First-principles data

We ran DD-r2SCANH on ordered Mg0.5Zn0.5O (Pmn2_1, #31) (biaxially strained by +1.6% in the (001) plane) and found that its calculated band-gap energy is 4.70 eV. In the lab, Mg0.5Zn0.5O (alloy) shows a band gap of 4.5 eV (film, metastable solid solution).
When Sc2RhPd (P4/mmm, #123) is calculated with r2SCAN, the calculated band-gap energy is 0.00 eV.